Computed values

crystal  symmetry  case  method  remark  result
β-Si₃N₄  P6₃/m  pair made of a phosphorus-for-silicon substitution and hydrogen at an interstitial site, total spin moment of 1 μB in the -1 charge state and 0 μB in the -2 charge state  r2SCAN  it has rearranged away from the named sites; one charge is never the lowest (negative U); such barriers missed their lab check, and real ones can be far lower  classical electron capture barrier at charge -1 from the configuration coordinate diagram 0.02 eV; Eb (Marcus), electron capture, q = -1 0.01 eV; Marcus activation energy for hole capture by the defect in charge state -2 1.08 eV
α-Al2O3  R-3c  Fe on Al's site, net spin 5 μB at charge 0 and 4 μB at charge -1  r2SCAN  from an extrapolated curve; such barriers missed their lab check, and real ones can be far lower  classical electron capture barrier at charge 0 from the configuration coordinate diagram 1.37 eV
InGaZnO4  P2/m  N on O's site, with its cations ordered, on the O site with 2 Ga + 2 Zn neighbours at a mean 2.03 Å, net spin 1 μB at charge 0 and 0 μB at charge -1  DD-r2SCAN  such barriers missed their lab check, and real ones can be far lower  classical electron capture barrier at charge 0 from the configuration coordinate diagram 0.00 eV; Eb (Marcus), electron capture, q = 0 0.00 eV; ΔEb for hole capture, q = -1 (classical, from potential energy curves along the configuration coordinate) 1.23 eV; Marcus activation energy for hole capture by the defect in charge state -1 0.54 eV
monoclinic HfO₂  P2₁/c  arsenic-for-oxygen substitution, 4-fold Hf-coordinated O site, mean distance 2.20 Å, total magnetic moment 0 μB for q = +5 and 1 μB for q = +4, metastable configuration for q = +5  HISS  it has rearranged away from the named sites; one charge is never the lowest (negative U); an unsure charge correction; the host also self-traps holes; such barriers missed their lab check, and real ones can be far lower  ΔEb for hole capture, q = +4 (classical, from potential energy curves along the configuration coordinate) 0.02 eV; Marcus activation energy for hole capture by the defect in charge state +4 0.02 eV
Si  -  antimony-vacancy complex, N↑ − N↓ equivalent to 1 μB at q = 0 and 0 μB at q = -1, higher-lying local minimum at q = 0  r2SCAN  the spin is unsure; may be a broken-symmetry spin state; it has rearranged away from the named sites; a lower electronic state was found; a real capture probably passes through an excited state; one vibration describes it poorly; such barriers missed their lab check, and real ones can be far lower  classical electron capture barrier at charge 0 from the configuration coordinate diagram 0.08 eV
GaN  -  germanium-for-nitrogen substitution, total spin moment of 2 μB in the +3 charge state and 3 μB in the +2 charge state  DD-r2SCAN  one charge is never the lowest (negative U); the same atoms are lower as another defect; the spin is unsure; the carrier changes its orbital on the way; one vibration describes it poorly; from an extrapolated curve; such barriers missed their lab check, and real ones can be far lower  classical electron capture barrier at charge +3 from the configuration coordinate diagram 0.36 eV; ΔEb for hole capture, q = +2 (classical, from potential energy curves along the configuration coordinate) 0.19 eV
4H-SiC  -  boron at an interstitial site, total spin moment of 1 μB in the 0 charge state and 0 μB in the -1 charge state  DD-r2SCAN  one charge is never the lowest (negative U); such barriers missed their lab check, and real ones can be far lower  classical electron capture barrier at charge 0 from the configuration coordinate diagram 0.00 eV; Eb (Marcus), electron capture, q = 0 0.01 eV; Marcus activation energy for hole capture by the defect in charge state -1 0.72 eV
bixbyite In₂O₃  -  aluminum-for-indium substitution, 6-fold O-coordinated In site, mean distance 2.19 Å, total magnetic moment 1 μB for q = +1 and 0 μB for q = 0, metastable configuration for q = 0  DD-r2SCAN  the host also self-traps holes; from an extrapolated curve; such barriers missed their lab check, and real ones can be far lower  ΔEb for hole capture, q = 0 (classical, from potential energy curves along the configuration coordinate) 0.00 eV; Marcus activation energy for hole capture by the defect in charge state 0 0.01 eV